First-principles data

Within DFT-LDA, GeSSe (P3m1) is found to have a formation energy from the elements of -0.3 eV per atom. HfVO4 (P2_12_12) was studied in LAK, where its largest on-site spin moment equals 1.068 μB. Ge7Si3 (R3m) (+1.6% biaxial strain in the (10-10) plane) was studied in GFN1-xTB (tight binding), where its cell volume per atom equals 24 Å³ per atom. In the lab, unstrained CdTe (zinc blende, F-43m) shows a band gap of 1.5 eV. Within PBE0, zinc-blende CdTe (F-43m) (-1.2% uniaxial strain along [110]) is found to have a calculated VBM–CBM gap of 1.9 eV.